Computed values

Sr8Ti5Re3O24 (P-1)
functional: r2SCAN+U
magnetization allowing for noncollinear spins: 0.02 T
net magnetization per magnetic atom after relaxation of the spin directions: 0.27 μB